At the DFT (r2SCAN) level, a Ga atom (bonded to 4 O; 3.12 Å from the defect) at interstitial H (charge -1; as a hydroxyl; nearest metals In at 2.6 Å, Zn at 2.6 Å, Ga at 3.0 Å, Ga at 3.0 Å and Ga at 3.1 Å) in reduced-density amorphous InGaZnO4 (ρ = 5.24 g cm⁻³) (remark: not checked against measurements; a learned potential made the glass; metals trap two of the electrons, and in HSE06 such forms are almost never as stable as charge +1; without the cell's charged background, about 0.2 eV higher per unit of positive charge; with the core hole its sign may differ) shows an initial-state Ga 1s binding-energy shift (relative to its element's mean in the defect-free film) of -0.04 eV and an initial-state Ga 1s binding-energy shift (relative to the same atom without the defect) of 0.04 eV.